r2SCAN run on CrCmS3 (Pnma) finished: computed band gap E_g = 0.79 eV
HSE06 run on K6SBr2Cl2 (C2/m) finished: computed band gap E_g = 2.84 eV
HSE06 run on CrBaF5 (P212121) finished: computed band gap E_g = 5.84 eV
HSE06 run on BaF2 (P-62m) finished: computed band gap E_g = 8.41 eV; vs measured: BaF2 (fluorite, Fm-3m): band gap 10.59 eV (low temperature)
r2SCAN run on In3ZrY2 (P4/mmm) finished: computed band gap E_g = 0.00 eV
r2SCAN run on PbRuPu2 (P4/mmm) finished: computed band gap E_g = 0.00 eV
r2SCAN run on Sm2Mn3Cu9P7 (P-6) (remark: 4f levels left out) finished: computed band gap E_g = 0.00 eV
HSE06 run on Mg5Al7O16 (P2/m) finished: computed band gap E_g = 0.00 eV
GW (G₀W₀@r2SCAN) run on scandium sesquisulfide (C2/m) finished: computed band gap E_g = 2.43 eV; vs measured: Sc2S3 (Fddd): band gap 2.8 eV
r2SCAN run on Nb4Ti2Ge3C3 (C2/c) finished: computed band gap E_g = 0.00 eV
r2SCAN run on Ga5CuMg (P4/mmm) finished: computed band gap E_g = 0.00 eV
r2SCAN run on BaAgZn2Ga (Imm2) finished: computed band gap E_g = 0.00 eV